Q: What does r2SCAN+SOC give for ZnSnBi2 (I-42d, no. 122)?
A: The E_f is 0.06 eV/atom.

Task: estimate the B3PW91 result for B2AsN (P-4m2) (at 2 GPa).
Answer: calculated smallest direct gap 1.217 eV

Q: What does HSEsol give for ordered BaSe0.5Te0.5 (R-3m, no. 166)?
A: The calculated band gap E_g is 2.24 eV.

Task: estimate the DFT (PBEsol) result for Rb2TaCl6 (Fm-3m, no. 225) (remark: without LO-TO splitting).
Answer: ω_max(Γ) 342 cm⁻¹

Task: estimate the DFT (r2SCAN) result for Ba4Se3Te (Pmmm).
Answer: E_f -2.30 eV/atom

Task: estimate the DFT (LDA) result for Sc2GeS4 (R-3m, no. 166) (remark: without LO-TO splitting).
Answer: ω_max(Γ) 380 cm⁻¹

Q: What does DFT (PBEsol) give for SrCaAuSb (F-43m)?
A: The electron effective mass is 0.13 m_e.

Task: estimate the DFT (LDA) result for LuRhH6 (R-3m, no. 166).
Answer: electron effective mass 0.50 m_e